Calculated properties

| Compound | Space group | System | Method | Remark | Surface energy [J/m2] |
|---|---|---|---|---|---|
| (100)-oriented Ga2 La1 Pd1 Rh1 surface | P4/nmm, tetragonal | film thickness 4.3 Å | r²SCAN | - | 1.2 |
| (110)-oriented Mo1 W6 surface | C2/m, monoclinic | film thickness 8.7 Å | EAM (force field) | - | 2.8 |
| (010)-oriented Pb3 S4 Sn1 surface | P21/m, monoclinic | film thickness 6.2 Å | HSE06 | - | 0.4 |
| (10-10)-oriented Al4 Ir2 La1 Pd1 surface | R-3m, rhombohedral | film thickness 3.7 Å | r2SCAN+SOC | doubtful: it includes the strain energy of another functional's geometry | 1.7 |
| (101)-oriented P1 Ru1 Sr1 Zn1 surface | P4/nmm, tetragonal | film thickness 11.1 Å | PET-OMat-S (machine-learned potential) | - | 0.7 |
| (100)-oriented Co1 Ni2 Si5 V1 surface | Imm2, orthorhombic | film thickness 3.8 Å | r²SCAN | - | 1.8 |
| (11-20)-oriented C2 Hf1 Ti2 surface | R-3m, rhombohedral | film thickness 4.7 Å | SOGGA | doubtful: it includes the strain energy of another functional's geometry | 3.1 |
| (110)-oriented Bi1 F5 Sr1 surface | C2/c, monoclinic | film thickness 8.4 Å | PBEsol | - | 0.3 |
| (10-11)-oriented F6 Pd1 Tl2 surface | P-3m1, trigonal | film thickness 10.4 Å | r2SCAN+SOC | - | 0.2 |
| In2AsSb | P4/nmm | (101) surface, 8.5 Å film | r²SCAN | - | 0.4 |
| (010)-oriented C6 Nb1 Zr5 surface | C2/m, monoclinic | film thickness 9.8 Å | r2SCAN+SOC | doubtful: it includes the strain energy of another functional's geometry | 3.3 |
| (100)-oriented Au1 Rb1 Se1 surface | Cmcm, orthorhombic | film thickness 6.8 Å | PET-MAD-S 1.6 (machine-learned potential) | - | 0.2 |
| (001)-oriented Co2 Ni5 Pt2 surface | C2/m, monoclinic | film thickness 10.8 Å | HSE06 | doubtful: it includes the strain energy of another functional's geometry | 1.6 |
| (010)-oriented Al1 Ga2 Ru3 surface | Cmmm, orthorhombic | film thickness 12.7 Å | BLYP | doubtful: it includes the strain energy of another functional's geometry | 1.0 |
| (110)-oriented Co2 Fe1 Ni2 Pt5 surface | P2/m, monoclinic | film thickness 4.6 Å | HSE06 | doubtful: it includes the strain energy of another functional's geometry | 2.0 |
| (110)-oriented Au1 S4 V2 surface | Imm2, orthorhombic | film thickness 6.1 Å | r²SCAN | - | 1.0 |